Calculated properties

Task: estimate the r2SCAN+rVV10 result for rhombohedral Ce3K4LiSe8 (R-3m).
Answer: atomic volume 29 Å³/atom

Task: estimate the r2SCAN+rVV10 result for orthorhombic barium triselenide (BaSe3) (Cmcm).
Answer: smallest selenium–selenium separation d_min 2.37 angstrom and shortest Ba–Se bond length 3.27 angstrom

Q: What does HSE06 hybrid DFT give for Na2AuBi (Cmcm)?
A: The calculated band gap is 0.7 eV.

Task: estimate the r2SCAN+rVV10 result for triclinic C6H18B10O2 (P-1).
Answer: shortest C–H bond length 1.09 angstrom, shortest H–B bond length 1.18 angstrom, shortest C–O bond length 1.21 angstrom, shortest B–O bond length 1.43 angstrom and smallest carbon–carbon separation d_min 1.50 angstrom

Q: What does r2SCAN meta-GGA give for hexagonal AlScY (P-62m)?
A: The CIELAB lightness is 77, the color coordinate a* is 3, the b* value is 10 and the chroma C* is 10.

Q: What does r2SCAN meta-GGA give for Y2MnIr3 (P63/mmc)?
A: The Y 4d contribution to N(EF) in states per eV per Y atom is 0.53, the Mn 3d contribution to N(EF) in states per eV per Mn atom is 0.50 and the Ir 5d contribution to N(EF) in states per eV per Ir atom is 0.56.

Task: estimate the r2SCAN meta-GGA result for trigonal AgNpO6Ti (P-31c).
Answer: energy above the convex hull 74 meV per atom, cohesive energy (E_coh) 5.61 eV atom⁻¹, theoretical density 6.75 g cm⁻³ and formation energy E_f calculated with spin–orbit coupling (SOC) -2.438 eV atom⁻¹

Q: What does r2SCAN meta-GGA give for tetragonal CoRu4Zr5 (P4/mmm)?
A: The 11 component of the elastic stiffness tensor in Voigt notation is 336 GPa, the 12 component of the elastic stiffness tensor in Voigt notation is 99.7 GPa, the 13 component of the elastic stiffness tensor in Voigt notation is 107 GPa, the 33 component of the elastic stiffness tensor in Voigt notation is 301 GPa, the 44 component of the elastic stiffness tensor in Voigt notation is 69.2 GPa and the 66 component of the elastic stiffness tensor in Voigt notation is 66.6 GPa.

Task: estimate the r2SCAN+rVV10 result for triclinic C6H8Br2HgN2 (P-1).
Answer: 44 component of the elastic stiffness tensor in Voigt notation 8.7 GPa, 55 component of the elastic stiffness tensor in Voigt notation 5.0 GPa, 66 component of the elastic stiffness tensor in Voigt notation 3.9 GPa, 14 component of the elastic stiffness tensor in Voigt notation 3.5 GPa, 15 component of the elastic stiffness tensor in Voigt notation 0.3 GPa and 16 component of the elastic stiffness tensor in Voigt notation 0.9 GPa

Q: What does r2SCAN meta-GGA give for Ti3Co2Zn (P4/mmm)?
A: The imaginary dielectric function ε2 (interband only) at 0.5 eV is 79, the imaginary dielectric function ε2 (interband only) at 0.75 eV is 43, the imaginary dielectric function ε2 (interband only) at 1 eV is 25, the imaginary dielectric function ε2 (interband only) at 1.25 eV is 23, the imaginary dielectric function ε2 (interband only) at 1.5 eV is 19 and the imaginary dielectric function ε2 (interband only) at 2 eV is 19.

Q: What does r2SCAN+U give for triclinic MgMn3O12Y4 (P-1)?
A: The atomic volume is 11 Å³/atom.

Q: What does r2SCAN meta-GGA give for tetragonal In4PdTi5 (P4/mmm)?
A: The enthalpy of formation is -0.3 eV atom⁻¹.